Compound & Symmetry & Theory & Energy of formation [eV/atom] \\
\hline
CaFeCo8Si4 & I4/mcm & DFT (r2SCAN) & -0.31 \\
BiAuO(SO$_{4}$) & P2$_{1}$/c, #14 & r²SCAN+rVV10 & -1.20 \\
CoMoF$_{5}$ & I-4, #82 & r²SCAN+U & -2.52 \\
ZrNbMn$_{4}$ & R3m, #160 & r²SCAN+rVV10 & -0.07 \\
ZrNiCu$_{2}$ & Pmc2$_{1}$, #26 & DFT (r2SCAN) & -0.23 \\
YNiCoO$_{4}$ & P2$_{1}$/m, #11 & r²SCAN+U & -2.17 \\
Lu$_{2}$MoO$_{5}$ & P4/m, #83 & DFT (r2SCAN) & -3.19 \\
CoGeMoSe$_{6}$ & P1, #1 & r²SCAN+rVV10 & -0.41 \\
Ag$_{2}$ZnPtS$_{4}$ & P2$_{1}$/c, #14 & r²SCAN+rVV10 & -0.32 \\
Mn2TeSe & P-6m2 & DFT (r2SCAN) & -0.71 \\
AgAu(OH)$_{2}$ & Pca2$_{1}$, #29 & r²SCAN+rVV10 & -0.54 \\
Ta$_{2}$S$_{5}$ & P2$_{1}$/m, #11 & r²SCAN+rVV10 & -1.03 \\
Sr$_{2}$SnC$_{3}$ & C2/m, #12 & DFT (r2SCAN) & -0.39 \\
Cs4MgTl4Sn8 & Immm & DFT (r2SCAN) & -0.20 \\
Ca$_{3}$Pb$_{2}$Sn$_{4}$ & Cmmm, #65 & r²SCAN+rVV10 & -0.49 \\
SrMn$_{3}$O$_{4}$ & Pmmm, #47 & r²SCAN+U & -2.21 \\